Calculated properties

C interstitial (C_i) near the interface, nitrided SiO2 on 4H-SiC polar faces (1.8 Å into the amorphous SiO2 from interface 1, the Si face, (0001), of 4H-SiC against nitrided SiO2, bonded to 1 C + 1 H at charge +2, bonded to 1 C + 2 Si at charge -2) was studied in HSE06 (remark: one site in one model; a metastable level; the defect moves or rebonds away from this site; this method missed its lab check), where its +1/0 trap level above the valence band edge of 4H-SiC equals 0.51 eV, its +1/0 transition level below the CBM of 4H-SiC equals 2.63 eV, its (+1/0) charge transition level above the a-SiO2 VBM equals 3.05 eV and its Ec − E(+1/0), amorphous SiO2 equals 4.42 eV.